First-principles data

formula  symmetry  system  method  remark  result  experimental value
AlInS₃(101̄0)  R3̄  3.7 Å thin film  DFT (LDA)  -  ionization potential 6.5 eV  -
GaTe  R3m  free-standing 2D crystal, 3L  PBE+D3(BJ)  doubtful  ionization potential 4.7 eV  GaTe (C2/m): ionisation energy = 4.95 eV
CdCl₂  R3̄m  free-standing 2D crystal, 2L  rSCAN  -  ionization potential 8.4 eV  -
GaInPAs(112̄0)  P3m1  8.1 Å thin film  PBE+D4  -  ionization potential 5.2 eV  -
W  -  thin (111)-oriented layer, film thickness ~7 Å  DFT (PBE)  -  density of states within about 0.2 eV of the Fermi level 0.949 states/eV per atom  -
BaCaNb2O6  P4mm  Sr substituting for Ca, 1 in 4  DFT (PBEsol)  doubtful: it includes the strain energy of another functional's geometry  substitution energy -0.5 eV  -
RuWO₄(1 0 0)  P4̄2₁m  9.5 Å thin film  DFT (r2SCAN)  doubtful: it includes the strain energy of another functional's geometry  surface energy 1.5 J/m2  -
LiRbS  P4/nmm  Cl_{S} defect, site fraction 1/8  DFT (PBEsol)  -  substitution energy 0.2 eV  -
MoSi2-type Au2Al  I4/mmm  (001) surface, 8.8 Å film  vdW-DF-cx  -  work function 4.4 eV  -
Nb  Im-3m  -  DFT (PBEsol)  -  lattice constant a 3.269 Å; density 8.829 g/cm³; mean distance to the nearest neighbour 2.831 Å; shortest distance between two atoms 2.831 Å  a = 3.301 Å (bcc, 298 K), density = 8.57 g/cm³ (at STP)
GaInSc₂N₄  I4/mmm  Cd_{Ga} defect, site fraction 1/4  DFT (PBE)  -  theoretical widest gap near the Fermi level 0.266 eV; theoretical gap between filled and empty levels 0.000 eV  -
InAuSe₂  R3m  -  DFT (PBE)  doubtful: it includes the strain energy of another functional's geometry  formation energy -0.2 eV/atom  -